DFT (r2SCAN) gives the (010) surface of HfNbTi2O8 (Cmmm) (10.0 Å film) a density of states within about 0.2 eV of the Fermi level of 0.294 states/eV per atom and a spin polarisation near the Fermi level of 93.91 %.

DFT (r2SCAN) gives Ag25Ge2 (R-3m) (far pair) a shortest distance between the two Ge atoms of 5.020 Å.

DFT-PBEsol gives a neutral C vacancy defect (Vac_C) in C2SeSnTi4 (P-6m2, no. 187) (32-site supercell, all Δμ = 0 relative to the elemental phases) a defect formation energy of 3.05 eV.

hybrid DFT (HSE06) gives cubic perovskite Br3CsPb a mean electron mass of 0.22 m_e.

r²SCAN+rVV10 gives ZrCoSi (P4/nmm) a density of states within about 0.4 eV of the Fermi level of 0.631 states/eV per atom.

DFT (r2SCAN) predicts that CrIr3 (Pmmn, no. 59) has a density of states within about 0.4 eV of the Fermi level of 0.845 states/eV per atom.

hybrid DFT (HSE06) gives Si at the P position (Si_P) (site 1 of 2) in As3In6P2Sb (P1, no. 1) (1-in-4 replacement) (remark: doubtful: it includes the strain energy of another functional's geometry) a substitution energy of 1.62 eV.

r²SCAN+rVV10 predicts that a neutral S vacancy (site 3 of 3) in Mo2S3Te (Pmc21) (24-atom cell, from the pure elements) has a defect formation energy of 3.36 eV.

DFT (r2SCAN) gives a (001) film of Cu3Sn (about 10 Å thick, with In for the outermost Sn) a density of states within about 0.2 eV of the Fermi level of 0.311 states/eV per atom.

DFT-PBEsol predicts that a (100) slab of ordered Mg0.4Cd0.4Hg0.2Te (Imm2, no. 44) (4.6 Å thin film) has an electron affinity of 3.41 eV.

rVV10 predicts that CdSn3At8 (Pm) has a bulk modulus of 18 GPa.

DFT-PBEsol gives a neutral Sn vacancy (site 2 of 2) in Cd3ZnSn2O8 (Pm) (28-atom cell) a net spin moment of the cell of 4 μB and a largest spin moment on one atom of 0.577 μB.

DFT (r2SCAN) predicts that V3Cr (C2/m) has a bulk modulus of 211 GPa.

DFT (r2SCAN) gives Ni3Rh4Sn (I4/mmm, no. 139) (remark: doubtful) a volume of 13.4 Å³/atom.

DFT-PBEsol predicts that Ba4BrHN2 (R-3m, no. 166) has an energy of formation of -0.96 eV/atom.

DFT (LDA) gives In2Ga2S3Se (Cm) a volume of 23.9 Å³/atom.

DFT-PBEsol gives neutral antisite Ir on the Ge sublattice (Ir_Ge) in CaGeIr2Si (P4/nmm, no. 129) (30-atom simulation cell) a density of states within about 0.4 eV of the Fermi level of 0.417 states/eV per atom.

PET-OMat-S (machine-learned potential) predicts that Al2InP2Sb (Cm, no. 8) has a bulk modulus of 62 GPa.

hybrid DFT (HSE06) predicts that Al2SSe2 (Cm, no. 8) has a calculated band gap of 3.29 eV.

DFT-PBEsol predicts that CdCa4O5 (C2/m) has a mean electron mass of 0.41 m_e.

LAK gives a neutral La vacancy defect (Vac_La) (next to 8 Ge and 8 Pd) in AsGe3La2Pd4 (P4mm, no. 99) (30-atom simulation cell) a density of states within about 0.4 eV of the Fermi level of 0.513 states/eV per atom.

DFT-PBEsol predicts that the (101) surface of MgLa3Y2 (P4/mmm) (10.6 Å film) has a work function of 3.08 eV.

r²SCAN+D3(BJ) predicts that a neutral Zr-on-Ca antisite in Ca6ZrSe8 (Fm-3m) (30-atom cell) (remark: doubtful: the moment doesn't fit the electron count, so bands are partly filled on this k-mesh) has a net spin moment of the cell of 1.579 μB and a largest spin moment on one atom of 0.732 μB.

HSEsol predicts that Al at the B position (Al_B) in BHf4In2N (P-3m1, no. 164) (1-in-4 replacement) has a density of states within about 0.4 eV of the Fermi level of 0.341 states/eV per atom.

rVV10 predicts that Ga2TeS (C2/m) has an energy of formation of -0.50 eV/atom.

DFT-PBEsol predicts that AgAl3Ni2 (P3m1, no. 156) has a calculated band gap of 0.00 eV.

hybrid DFT (HSE06) gives I at the Se position (I_Se) in Se4SnY5 (I4/m, no. 87) (1-in-12 replacement) a substitution energy of 2.43 eV.

DFT-PBEsol gives neutral antisite Pd on the Au sublattice (Pd_Au) in AuIn4Pd5 (P4/mmm, no. 123) (40-atom simulation cell) a density of states within about 0.4 eV of the Fermi level of 0.346 states/eV per atom.

hybrid DFT (HSE06) gives AsBiNa6 (P-6m2, no. 187) a calculated smallest direct gap of 0.269 eV.

BEEF-vdW gives GaLaPt2 (Pnma, no. 62) a density of states within about 0.4 eV of the Fermi level of 0.523 states/eV per atom.

r²SCAN+SOC gives the (010) surface of IrPdSi2 (Pmc21) (6.1 Å film) a density of states within about 0.2 eV of the Fermi level of 0.259 states/eV per atom.

DFT-PBEsol predicts that Cd at the Al position (Cd_Al) in AlN2Y (P-4m2, no. 115) (1-in-8 replacement) has a calculated widest gap near the Fermi level of 0.881 eV and a calculated gap between filled and empty levels of 0.000 eV.